YRh2B in P6222 by r2SCAN → mismatch between the occupied Rh d states and those of Cu 0.58 eV
RhTaP in Pnma by r2SCAN → mismatch between the occupied Rh d states and those of Cu 1.36 eV
RhTe3 in P2_1/c by r²SCAN+rVV10 → mismatch between the occupied Rh d states and those of Cu 0.42 eV
ScRhB in P-62m by r2SCAN → mismatch between the occupied Rh d states and those of Cu 0.30 eV
RhLaP in I4_1md by r2SCAN → mismatch between the occupied Rh d states and those of Cu 0.60 eV